DFT results

crystal  case  method  remark  result
substrate-free ZrO2 film with a thickness of 4 cation layers, cut parallel to the (011) plane of the polar Pca21 crystal  polar axis along c, 3 H2O adsorbed on each surface and 1 H⁺ transferred from the positive to the negative surface per 38 Å² cell  r2SCAN+rVV10  not checked against measurements  film-center polar displacement along the bulk polar direction divided by the bulk polar displacement 106 %; modulus of the in-plane polar displacement uIP (cations relative to anions, slab centre) 0.219 Å; mid-slab polar offset of cations from anions in the direction of the positive surface 0.220 Å
dissociative electron capture by gaseous RuOF2 to give RuOF⁻ and atomic fluorine  -  r2SCAN-D4//ωB97X-D3(BJ)  not checked against measurements; a ground state's spin is unsure  thermodynamic energy threshold E_thr at 0 K 2.39 eV